Calculated properties

- interstitial H near the SiO₂/4H-SiC interfaces on both polar faces (model 3), SiO₂/4H-SiC interface 1 (Si face, (0001)), 4.9 Å into the 4H-SiC, bonded to 1 C and 1 Si for q = +1, to 3 Si for q = -1: HISS (remark: one site in one model; a metastable level in HSE06; the same calculation in HSE06 missed its lab check) thermodynamic transition level ε(+1/0) relative to the 4H-SiC valence band maximum 2.84 eV, thermodynamic transition level ε(0/-1) relative to the 4H-SiC valence band maximum 1.54 eV